DFT results

1. Cd2InO2(BO3) (Pbam), (001) surface: r2SCAN meta-GGA surface energy σ 0.90 J/m2
2. TaMo4Si (001) surface (P4_2/mmc, tetragonal): r2SCAN meta-GGA surface energy σ 2.51 J/m2
3. MgNiIr5CdB2 (120) surface (Cmmm, orthorhombic): r2SCAN meta-GGA surface energy σ 2.14 J/m2
4. TaZn2Al (P4/mmm), (110) surface: r2SCAN meta-GGA surface energy σ 2.09 J/m2
5. Ba3Sr9Bi4Br12 (130) surface (Pmmm, orthorhombic): r2SCAN meta-GGA surface energy σ 0.38 J/m2
6. Zn16S15 (110) surface (I-43m, cubic): r2SCAN meta-GGA surface energy σ 0.47 J/m2
7. LaInSe (P4/nmm), (001) surface: r2SCAN+rVV10 surface energy σ 0.62 J/m2
8. CsY3Te4 (R-3m), (0001) surface, another cut: r2SCAN+rVV10 surface energy σ 0.60 J/m2
9. Mo2Ga3 (100) surface (P4/mbm, tetragonal): r2SCAN meta-GGA (remark: perhaps lowered by a distortion) surface energy σ 0.90 J/m2
10. LiMnSe2 (112) surface (I-42d, tetragonal): r2SCAN meta-GGA surface energy σ 0.42 J/m2
11. KNb3Mo2O14 (0001) surface (R-3m, rhombohedral): r2SCAN meta-GGA surface energy σ 0.26 J/m2
12. Be3ZnGa4As4Te4 (P2221), (010) surface: r2SCAN meta-GGA surface energy σ 0.65 J/m2
13. MnNi2Pt3 (20-21) surface (P-3m1, trigonal): r2SCAN meta-GGA surface energy σ 1.71 J/m2
14. Cd3Hf5O13 (40-41) surface (R-3, rhombohedral): r2SCAN meta-GGA surface energy σ 0.90 J/m2
15. Mn2Ni3Ga (C2/m), (10-1) surface: r2SCAN meta-GGA surface energy σ 1.75 J/m2
16. Hf2Ga2N (P63/mmc), (20-23) surface: r2SCAN meta-GGA surface energy σ 1.52 J/m2
17. RhZnSb (211) surface (F-43m, cubic): r2SCAN+rVV10 (remark: perhaps lowered by a distortion) surface energy σ 1.28 J/m2
18. TiTa2Fe2CoAs3 (Imm2), (001) surface, no spin: r2SCAN meta-GGA (remark: may be polar) surface energy σ 2.52 J/m2
19. Rb2TiO2(OH)2 (100) surface (C2/c, monoclinic): r2SCAN meta-GGA surface energy σ 0.28 J/m2
20. ZnIn2SnP4 (I-42m), (101) surface: r2SCAN meta-GGA surface energy σ 0.84 J/m2
21. ErScNi (Pm), (010) surface, no spin: r2SCAN meta-GGA surface energy σ 1.32 J/m2
22. ZnAl2SiN4 (102) surface (I-42m, tetragonal): r2SCAN meta-GGA surface energy σ 2.47 J/m2
23. InRh12Sb10Se13 (20-21) surface (P3, trigonal): r2SCAN+rVV10 surface energy σ 1.37 J/m2
24. Mo3NiPt2 (023) surface (Pmmn, orthorhombic), no spin: r2SCAN meta-GGA surface energy σ 2.59 J/m2
25. Sr2Sc7Hf2In3C2O2N (001) surface (P4mm, tetragonal): r2SCAN meta-GGA surface energy σ 0.38 J/m2
26. LaY5W4Sb2O24 (100) surface (P2, monoclinic): r2SCAN meta-GGA (remark: perhaps lowered by a distortion) surface energy σ 0.78 J/m2
27. Ba5Sn2O9 (20-1) surface (C2, monoclinic): r2SCAN meta-GGA surface energy σ 0.61 J/m2
28. Tl11CuPa4F32 (021) surface (Pm, monoclinic): r2SCAN meta-GGA (remark: perhaps lowered by a distortion) surface energy σ 0.20 J/m2
29. barium aluminum tantalate (210) surface (Fm-3m, cubic): r2SCAN meta-GGA surface energy σ 1.35 J/m2
30. Ga8Ge (031) surface (Fmmm, orthorhombic): r2SCAN meta-GGA surface energy σ 0.54 J/m2
31. Al3BN4 (010) surface (Cm, monoclinic): r2SCAN meta-GGA surface energy σ 1.91 J/m2
32. Ca3Zn2As2Se2 (0001) surface (R-3m, rhombohedral): r2SCAN+rVV10 surface energy σ 0.68 J/m2